Calculated properties

D0a TiCu3, uniaxial [100] strain of -1%
functional: DFT (PBEsol)
minimum optical phonon frequency ω_min at the Γ point (imaginary modes negative): 119.5 1/cm

AgCuBr6 (R-3, No. 148)
functional: HISS
remark: doubtful: a missing or small moment may come from starting with too little spin, or none
minimum optical phonon frequency ω_min at the Γ point (imaginary modes negative): -128.2 1/cm

Ru3Al2Sn (P-3m1, No. 164)
functional: r2SCAN meta-GGA
minimum optical phonon frequency ω_min at the Γ point (imaginary modes negative): 147.3 1/cm

LiAlSiSe4 (I-4, No. 82)
functional: HSE12
minimum optical phonon frequency ω_min at the Γ point (imaginary modes negative): 78.51 1/cm

Pb2SnGeP4 (I-4)
functional: optB88-vdW
minimum optical phonon frequency ω_min at the Γ point (imaginary modes negative): 44.41 1/cm

YAgO (P4/nmm, No. 129)
functional: DFT (PBEsol)
minimum optical phonon frequency ω_min at the Γ point (imaginary modes negative): 48.30 1/cm

TaCu2Al (P4/mmm, No. 123)
functional: HSE06 hybrid DFT
minimum optical phonon frequency ω_min at the Γ point (imaginary modes negative): 133.7 1/cm

TaRuNiCu (Pmmm, No. 47)
functional: HSE06 hybrid DFT
minimum optical phonon frequency ω_min at the Γ point (imaginary modes negative): 130.6 1/cm

MnCo (Pmma), +1% biaxial strain in the (001) plane, other dimensions held
functional: HSE06 hybrid DFT
minimum optical phonon frequency ω_min at the Γ point (imaginary modes negative): 156.4 1/cm

LiZn2AlO4 (I-42m, No. 121)
functional: MACE-MPA-0 (machine-learned potential)
minimum optical phonon frequency ω_min at the Γ point (imaginary modes negative): 153.3 1/cm

In3P2Sb (Cm, No. 8)
functional: DFT (PBEsol)
minimum optical phonon frequency ω_min at the Γ point (imaginary modes negative): 32.19 1/cm

TeAt (P-1, No. 2)
functional: DFT-LDA
remark: doubtful: this method may have relaxed the cell to another structure than the given one
minimum optical phonon frequency ω_min at the Γ point (imaginary modes negative): 14.56 1/cm

stannite Ag2ZnSnS4, biaxially strained by +0.5% in the (110) plane
functional: PET-OMAD-S (machine-learned potential)
minimum optical phonon frequency ω_min at the Γ point (imaginary modes negative): 49.85 1/cm

PtAgCu6 (P4/mmm)
functional: DFT (PBEsol)
minimum optical phonon frequency ω_min at the Γ point (imaginary modes negative): 99.65 1/cm
ab-plane electron-phonon resistivity at 300 K: 2.990 μΩ-cm
ρ_ph(300 K) along c: 3.029 μΩ-cm
total EPC strength λ: 0.099
average distance an electron travels between collisions at 300 K: 39.83 nm

VNiPt2 (P4/mmm, No. 123)
functional: PET-OMat-S (machine-learned potential)
minimum optical phonon frequency ω_min at the Γ point (imaginary modes negative): 88.08 1/cm

Pb3P4 (P-43m)
functional: DFT (PBEsol)
minimum optical phonon frequency ω_min at the Γ point (imaginary modes negative): 50.06 1/cm

Rb3BAs2 (C2/c, No. 15)
functional: PET-MAD-S 1.6 (machine-learned potential)
minimum optical phonon frequency ω_min at the Γ point (imaginary modes negative): 44.17 1/cm

Mo2Ru4AgAl (R-3m, No. 166), uniaxial [0001] strain of -2.4%
functional: DFT (PBEsol)
minimum optical phonon frequency ω_min at the Γ point (imaginary modes negative): 113.8 1/cm

ZrMn2O6 (P-31m)
functional: DFT (PBEsol)
remark: not the ground state
minimum optical phonon frequency ω_min at the Γ point (imaginary modes negative): 192.8 1/cm

PbSn2ZnS4 (Cm, No. 8)
functional: PET-MAD-S 1.6 (machine-learned potential)
minimum optical phonon frequency ω_min at the Γ point (imaginary modes negative): 45.82 1/cm

Cu2TiCl6 (R3, No. 146)
functional: r2SCAN+D3(BJ)
minimum optical phonon frequency ω_min at the Γ point (imaginary modes negative): 63.86 1/cm

HfNbCr4 (F-43m, No. 216)
functional: DFT (PBEsol)
minimum optical phonon frequency ω_min at the Γ point (imaginary modes negative): 173.5 1/cm

InPS3Se (P1, No. 1), uniaxial [001] strain of -3%
functional: DFT (PBEsol)
minimum optical phonon frequency ω_min at the Γ point (imaginary modes negative): 62.97 1/cm
mean clamped-ion dielectric constant: 6.565
long-wavelength index of refraction (isotropic average): 2.562

YTeBr (Pmmn, No. 59), biaxially strained by +2% in the (001) plane
functional: DFT-LDA
minimum optical phonon frequency ω_min at the Γ point (imaginary modes negative): 44.81 1/cm